Calculated properties

formula; symmetry; case; functional; remark; photon energy of vertical emission on electron capture at charge +2, if radiative [eV]
monoclinic HfO2; P2_1/c; vanadium replacing Hf, net magnetization 1 μB (q = +2), 0 μB (q = +1); HISS; "the same atoms are lower as another defect; such values missed their lab check"; 4.35